{"compound": "RbPt2S3", "space_group": "R-3m", "method": "r2SCAN shifted to the HSE06 gap", "ordinary index n_o at 589 nm (E ⊥ c)": 3.38, "n (E ∥ c, λ = 589 nm)": 2.52}
{"compound": "CaSnN2", "space_group": "R-3m", "method": "r2SCAN shifted to the HSE06 gap", "ordinary index n_o at 589 nm (E ⊥ c)": 2.64, "n (E ∥ c, λ = 589 nm)": 2.52}
{"compound": "CsAtCl2", "space_group": "R-3m", "method": "r2SCAN shifted to the HSE06 gap + SOC", "ordinary index n_o at 589 nm (E ⊥ c)": 1.77, "n (E ∥ c, λ = 589 nm)": 2.33}
{"compound": "PbWO4I", "space_group": "C2/m", "method": "r2SCAN+rVV10 shifted to the HSE06 gap", "n (E ∥ b, λ = 589 nm)": 2.02, "RI at 589 nm (vibration direction 8° from a)": 2.12, "principal refractive index at 589 nm (axis nearly normal to the ab plane)": 2.48}